Calculated properties

| compound | system | theory | remark | result |
|---|---|---|---|---|
| gas-phase reaction Sr(C5Me5)2 + H2O → Sr(C5Me5)(OH) + C5Me5H | - | ωB97M-V//PBE0-D3(BJ) | not checked against measurements; the saddle lies below the separated products; the reactants first form a complex; the barrier from the reactants' complex may be much higher | single-step enthalpy of the transition state relative to separated reactants at 298 K -6.4 kJ mol⁻¹; one-step Gibbs free energy barrier at 298 K and 1 bar relative to the separated reactants 39 kJ mol⁻¹; one-step Gibbs free energy barrier at 500 K and 1 bar relative to the separated reactants 70 kJ mol⁻¹; one-step Gibbs free energy barrier at 700 K and 1 bar relative to the separated reactants 101 kJ mol⁻¹ |
| F + Xe system (two neutral atoms in free space) | lowest electronic state found, unrestricted calculation | scalar-relativistic r2SCAN | - | expectation value of S² at a separation of 0.5 Å 0.76; expectation value of S² at a separation of 0.6 Å 0.75; expectation value of S² at a separation of 0.7 Å 0.75; expectation value of S² at a separation of 0.8 Å 0.75; expectation value of S² at a separation of 0.9 Å 0.76; expectation value of S² at a separation of 1 Å 0.75 |